Formula & Case & Theory & Remark & Result \\
\hline
(101) surface of α-cristobalite SiO₂ with 4.9 Q³ silanols/nm² & band of the bend of OH bonded to Si (the 3rd highest in wavenumber of 3 such; one mode per cell) at the reacting site after the step O-SiH2I* + H2O → O-SiH2(OH)* + HI (earlier: SiH2I2 binds at O-H and loses I as HI), cell area 1.6 nm² & DFT (PBEsol) & such values missed their lab check in r2SCAN+rVV10; the product may have lower forms & harmonic wavenumber 900 cm-1 \\
Si(110) slab with H atoms on the remaining surface sites & band of the Ge-H stretch of GeH bonded to Ge and two Si (one mode per cell) at the reacting site before the step GeH3* → GeH* + H2(g) (at two bonded surface atoms (Ge-GeH3 and Ge-H)), cell area 1.3 nm² & r2SCAN+rVV10 & - & harmonic wavenumber 2059 cm-1; anharmonic wavenumber (Morse estimate) 1978 cm-1; harmonic wavenumber with D in place of H 1465 cm-1 \\
β-Si₃N₄(0001) (NH₂: 6.0 nm⁻², NH: 6.0 nm⁻²) & band of the wag of CH2 bonded to C and Si (mixed with the rock of CH3 bonded to C; one mode per cell) at the reacting site after the step N-H* + Si(nPr)Cl3 → N-Si(nPr)Cl2* + HCl, cell area 1.5 nm² & DFT (PBEsol) & such values missed their lab check in r2SCAN+rVV10; the product may have lower forms & harmonic wavenumber 1165 cm-1 \\
hydroxylated monoclinic HfO2(001), with 7.6 bridging OH per nm² & gain peak (mostly the O-H stretch of hydrogen-bonded OH bonded to two Hf; the higher in wavenumber of 2 such) in the infrared difference spectrum (after less before, reacting groups only, field normal to the surface, 20 cm-1 line width) of the step O-H* + SiMe3(NMe2) → O-SiMe3* + HNMe2, 1.1 nm² cell & r2SCAN+rVV10 & such values missed their lab check in r2SCAN+rVV10; the product may have lower forms & harmonic wavenumber 3340 cm-1 \\
H/4H-SiC(0001) with bilayer steps & band of the C-H stretch of CH bonded to three Si (2 modes per cell) at the reacting site before the step H* + H* → H2(g) (at two neighbouring atoms of a step's edge (C-H and C-H); with very narrow terraces), cell area 2.6 nm² & r2SCAN+rVV10 & - & harmonic wavenumber (intensity-weighted mean) 3010 cm-1; anharmonic wavenumber (Morse estimate) 2879 cm-1; harmonic wavenumber with D in place of H 2208 cm-1 \\